First-principles data

formula	symmetry	functional	remark	mixing energy relative to Pd₄Al₃Ge and Pt₄Al₃Ge in the R3 structure [meV atom⁻¹]
Al₃Pt₃PdGe	P1	DFT (PBE)	doubtful: it includes the strain energy of another functional's geometry	-10.54